Simulation summary

* monoclinic LiMg2Mn2CrO8 (space group Cm, monoclinic): r2SCAN+U ρ_calc 4.05 g/cm^3
* K4SeBr2 (space group R-3m): r2SCAN+rVV10 ρ_calc 2.30 g/cm^3, energy above the lowest-energy combination of other phases 83 meV per atom, crystal binding energy relative to isolated atoms 2.94 eV per atom
* tetragonal manganese diantimonide (space group P4_32_12, tetragonal): r2SCAN+rVV10 ρ_calc 5.89 g/cm^3, crystal binding energy relative to isolated atoms 2.94 eV per atom
* RbNiO2 (space group I-42d): r2SCAN+U ρ_calc 4.56 g/cm^3, energy above the lowest-energy combination of other phases 55 meV per atom
* trigonal CaCu2S2 (space group P-3m1, trigonal): r2SCAN+rVV10 ρ_calc 4.55 g/cm^3, energy above the lowest-energy combination of other phases 16 meV per atom, crystal binding energy relative to isolated atoms 4.44 eV per atom
* monoclinic CoMnO3(OH) (space group P2_1/m, monoclinic): r²SCAN ρ_calc 5.41 g/cm^3, energy above the lowest-energy combination of other phases 33 meV per atom, crystal binding energy relative to isolated atoms 4.63 eV per atom
* GaTaO4 (space group I41md): r²SCAN ρ_calc 8.03 g/cm^3, energy above the lowest-energy combination of other phases 40 meV per atom, crystal binding energy relative to isolated atoms 6.34 eV per atom
* orthorhombic BaPbBeO4 (space group Pnma, orthorhombic): r²SCAN ρ_calc 6.73 g/cm^3, crystal binding energy relative to isolated atoms 5.00 eV per atom
* monoclinic iron difluoride (space group C2/m, monoclinic): PBE+U ρ_calc 4.04 g/cm^3 [observed: FeF2 (rutile, P42/mnm): density 4.28 g/cm³]
* rhombohedral MgTi(BO3)2 (space group R-3, rhombohedral): PBE ρ_calc 3.35 g/cm^3, crystal binding energy relative to isolated atoms 6.47 eV per atom
* orthorhombic Th3Pd2Ga9 (space group Immm, orthorhombic): r²SCAN ρ_calc 9.38 g/cm^3, energy above the lowest-energy combination of other phases 52 meV per atom, crystal binding energy relative to isolated atoms 4.32 eV per atom, density of states at the Fermi level 0.35 per eV per atom
* hexagonal barium metatantalate (space group P6_3/mcm, hexagonal): PBE ρ_calc 6.87 g/cm^3, energy above the lowest-energy combination of other phases -56 meV per atom, crystal binding energy relative to isolated atoms 7.12 eV per atom [observed: BaTa2O6 (hexagonal, P6/mmm): density 7.65 g/cm³ (experimental density)]
* orthorhombic bismuth manganese trioxide (space group Pnma, orthorhombic): r2SCAN+U ρ_calc 8.50 g/cm^3, energy above the lowest-energy combination of other phases 30 meV per atom [observed: BiMnO3 (perovskite): density 8.43 g/cm³ (from unit-cell volume)]
* Na3LuO3 (space group P63/mmc): r²SCAN ρ_calc 4.73 g/cm^3, energy above the lowest-energy combination of other phases 159 meV per atom, crystal binding energy relative to isolated atoms 4.47 eV per atom
* rhombohedral PbMn2O3(CO3) (space group R3, rhombohedral): r2SCAN+rVV10 ρ_calc 6.03 g/cm^3, energy above the lowest-energy combination of other phases 93 meV per atom, crystal binding energy relative to isolated atoms 5.22 eV per atom
* MnGaF3 (space group Cmcm): r2SCAN+U ρ_calc 3.94 g/cm^3, energy above the lowest-energy combination of other phases 186 meV per atom
* NaLu2HF6 (space group C2/m): r²SCAN ρ_calc 6.53 g/cm^3, energy above the lowest-energy combination of other phases 40 meV per atom, crystal binding energy relative to isolated atoms 5.33 eV per atom
* tetragonal Tl2NiVF6 (space group I4/mmm, tetragonal): PBE ρ_calc 6.92 g/cm^3, energy above the lowest-energy combination of other phases 223 meV per atom, crystal binding energy relative to isolated atoms 4.10 eV per atom, density of states at the Fermi level 0.99 per eV per atom
* monoclinic Li2Mn3Cl2F8 (space group Cm, monoclinic): r²SCAN ρ_calc 3.08 g/cm^3, energy above the lowest-energy combination of other phases 67 meV per atom, crystal binding energy relative to isolated atoms 4.14 eV per atom
* cubic KWO3 (space group Pm-3m, cubic): PBE ρ_calc 7.26 g/cm^3, energy above the lowest-energy combination of other phases 26 meV per atom, crystal binding energy relative to isolated atoms 5.85 eV per atom, density of states at the Fermi level 0.21 per eV per atom
* monoclinic WSb2O6 (space group P2_1/c, monoclinic): PBE ρ_calc 6.87 g/cm^3, energy above the lowest-energy combination of other phases 106 meV per atom, crystal binding energy relative to isolated atoms 5.20 eV per atom, density of states at the Fermi level 0.04 per eV per atom [observed: WSb2O6 (tungstibite, P21212): density 6.9 g/cm³ (single crystal)]
* tetragonal Ba2PdO2F2 (space group I4/mmm, tetragonal): PBE ρ_calc 6.02 g/cm^3, energy above the lowest-energy combination of other phases 52 meV per atom, crystal binding energy relative to isolated atoms 4.82 eV per atom, density of states at the Fermi level 0.53 per eV per atom
* monoclinic Li13Si3 (space group P2/m, monoclinic): PBE ρ_calc 1.18 g/cm^3, energy above the lowest-energy combination of other phases 17 meV per atom, crystal binding energy relative to isolated atoms 2.36 eV per atom, density of states at the Fermi level 0.21 per eV per atom
* NaIn3F6 (space group Fm-3m): r²SCAN ρ_calc 4.95 g/cm^3, energy above the lowest-energy combination of other phases 50 meV per atom, crystal binding energy relative to isolated atoms 3.79 eV per atom
* Cu2CoBr4 (space group I-42m): r2SCAN+U+rVV10 ρ_calc 4.92 g/cm^3, energy above the lowest-energy combination of other phases 34 meV per atom
* rhombohedral LuSc3(BO3)4 (space group R32, rhombohedral): PBE ρ_calc 4.21 g/cm^3, energy above the lowest-energy combination of other phases 60 meV per atom, crystal binding energy relative to isolated atoms 6.91 eV per atom
* Pb2Bi2Te5 (space group P3m1): r2SCAN+rVV10 ρ_calc 7.80 g/cm^3, crystal binding energy relative to isolated atoms 2.99 eV per atom [observed: Pb2Bi2Te5 (Pb2Bi2Se5 type, P-3m1): density 8.1 g/cm³ (film, from lattice parameters, electron diffraction)]
* cubic cobalt sulfoantimonide (space group P2_13, cubic): PBE ρ_calc 7.07 g/cm^3, crystal binding energy relative to isolated atoms 3.94 eV per atom [observed: density 7.08 g/cm³ (ullmannite type, 298 K, high-pressure modification, X-ray density)]
* rhombohedral MgCrF6 (space group R-3, rhombohedral): r2SCAN+U ρ_calc 3.29 g/cm^3, energy above the lowest-energy combination of other phases -50 meV per atom
* wurtzite-kesterite Ag2ZnSiS4: PBE ρ_calc 4.25 g/cm^3, energy above the lowest-energy combination of other phases -12 meV per atom, crystal binding energy relative to isolated atoms 3.37 eV per atom [observed: density 4.366 g/cm³ (monoclinic, calculated from X-ray cell)]
* monoclinic HgCH3Cl (space group P2_1/m, monoclinic): r2SCAN+D4 ρ_calc 4.26 g/cm^3, energy above the lowest-energy combination of other phases 110 meV per atom
* tetragonal YScAs (space group I4/mmm, tetragonal): PBE ρ_calc 5.15 g/cm^3, crystal binding energy relative to isolated atoms 4.79 eV per atom, density of states at the Fermi level 1.11 per eV per atom